Calculated properties

monoclinic HfO₂ (P2₁/c), lanthanum replacing hafnium (La_Hf), charge +2, spin 3/2, about C1 symmetry, nucleus: O with 3 Hf at 2.09 to 2.24 Å and 1 O at 2.31 Å, 8.01 Å from the atom with the most spin
functional: HSE06
remark: a lower, rearranged state exists
¹⁷O isotropic hyperfine coupling constant: -18.0 MHz
¹⁷O dipolar hyperfine coupling T (A∥ = a_iso + 2T): -22.0 MHz
¹⁷O NQCC: -6.73 MHz
EFG asymmetry parameter η: 0.25
∫(ρ↑ − ρ↓) dV over the atom's Voronoi cell: 0.413 electrons
s-projected spin magnetization within the atom's PAW sphere: 0.010 electrons

alpha-Al₂O₃ (R3̄c), hafnium-germanium pair (Hf_Al–Ge_Al), charge -1, spin 1/2, about C3 symmetry, nucleus: O with 4 Al at 1.81 to 2.02 Å, 4.2 Å from the atom with the most spin, mean of 3 alike
functional: r2SCAN on HSE06 geometries
remark: in a test radical the isotropic part was over 25% off the all-electron value
¹⁷O isotropic hyperfine coupling constant: -3.89 MHz
¹⁷O dipolar hyperfine coupling T (A∥ = a_iso + 2T): -0.46 MHz

monoclinic ZrO₂ (P2₁/c), vacancy-titanium pair (Vac_O–Ti_Zr), charge -1, spin 1/2, on the O site with 3 Zr at a mean 2.09 Å, about C1 symmetry, nucleus: O with 3 Zr at 2.12 to 2.20 Å and 1 Ti at 2.40 Å, 2.4 Å from the atom with the most spin
functional: HSE06
¹⁷O isotropic hyperfine coupling constant: -6.39 MHz
¹⁷O dipolar hyperfine coupling T (A∥ = a_iso + 2T): -0.64 MHz
¹⁷O NQCC: -0.81 MHz
EFG asymmetry parameter η: 0.58
∫(ρ↑ − ρ↓) dV over the atom's Voronoi cell: 0.010 electrons
s-projected spin magnetization within the atom's PAW sphere: 0.001 electrons